| Formula | Case | Functional | Remark | Result |
|---|---|---|---|---|
| H-Si(110) surface with each top Si atom singly terminated | etch step (*Si)(*SiH)2SiF + HF(g) + NH3(g) → (*Si)(*SiH)SiF2 + *SiH2 + NH3(g) (HF breaking the Si-Si chain bond, with NH3 as the proton's relay), 1.25 nm² cell | r²SCAN+rVV10 | this method missed its lab check on barriers | activation barrier (from the adsorbed state) 1.31 eV; transition-state energy (relative to the separated reactants) 0.32 eV; reverse barrier (from the adsorbed products) 1.10 eV |
| α-cristobalite SiO2(101) with 4.9 single Si-OH groups per nm² | reaction O-Hf(MeCp)2(OMe)* + O3 → O-Hf(MeCp)(OMe)(MeCpO3)* (oxidant's insertion; following O-H* + Hf(MeCp)2Me(OMe) → O-Hf(MeCp)2(OMe)* + CH4; the grafted Hf is bonded to one O of the surface), 1.63 nm² cell | HSE06-D3(BJ)//r²SCAN+rVV10 with a ωB97M-V cluster correction | not checked against measurements; one determinant describes ozone poorly | activation barrier (from an intermediate) -0.09 eV; overall barrier (largest rise from any state to a later one) 0.00 eV |